formula; symmetry; system; theory; remark; calculated bandgap energy [eV]
tetragonal Cd₂Au₂ScY; P4/mmm, no. 123; under biaxial strain of +3% in the (110) plane; M06-SX; -; 0.00
cubic perovskite NpBaO₃; -; -; HISS; doubtful; 0.00
orthorhombic Zn₄CdS₃Te₂; Imm2, no. 44; -; optB88-vdW; -; 0.57
tetragonal Sn₂Ag₃Sb; P4/mmm, no. 123; -; GGA-PBEsol; -; 0.00
orthorhombic PdIr₃Sc₄; Cmmm, no. 65; -; GGA-PBEsol; -; 0.00
tetragonal RuMo₂Ti₂; I4/mmm, no. 139; under uniaxial strain of +2.4% in the [100] direction; HSE; -; 0.00
K2NiF4-type ZnRb₂F₄; -; -; GGA-PBEsol; -; 4.36
tetragonal SnZrSe₂S₂; P4̄, no. 81; under 3 GPa; r²SCAN; -; 1.24
rhombohedral RhYH₆; R3̄m, no. 166; -; PBE0; -; 2.59
monoclinic InAg₂AsS₄; C2, no. 5; -; HSE; doubtful: the cells may differ in a second way, such as a distortion that only some of them made, so their differences needn't come from the stated change; 1.83
hexagonal SnGaPt₂Mg₄; P6̄m2, no. 187; under uniaxial strain of -0.5% in the [11̄00] direction; r2SCAN-L; -; 0.00
C4H10Se; P1; on the lattice of C4H10S; DD-r2SCANH; -; 6.13